Calculated properties

compound; system; theory; remark; Hirshfeld charge q(Co) in the first product [e]
gas-phase abstraction Co(tmeda)Cl2 + H → Co(CH3N(CH2)CH2CH2N(CH3)CH3)Cl2 + H2; tmeda: tetramethylethylenediamine; ωB97X-D3(BJ); spin-contaminated; 0.19